Calculated properties

| Crystal | Space group | Theory | Result |
|---|---|---|---|
| CaLu2O4 | Cmcm | r2SCAN | shear modulus 70 GPa; Young's modulus (Y) 180 GPa |
| SrFeSbO5 | C2/c | r2SCAN+U | D_calc 5.22 g cm⁻³; energy above the convex hull of competing phases 18 meV atom⁻¹ |
| ScPdSi | Pnma | r2SCAN | ω_p,mid/ω_p,max (principal values) 0.58; solar absorptance of a flat surface 49 %; visible light transmittance of a film 10 nm thick 28 %; quasi-static Q_LSPR (−ε_1/ε_2) at 633 nm 0.00; reflectivity at 633 nm 51 %; reflectivity difference ΔR between polarisations at λ = 633 nm 4 points |
| BaY2Si2O7F2 | P-1 | a photodiode's simulation (drift-diffusion, with HSE06's gap and AMSET on r2SCAN's bands) | bandwidth-efficiency product 0.00 GHz; QE (λ = 193 nm) 0.00 % |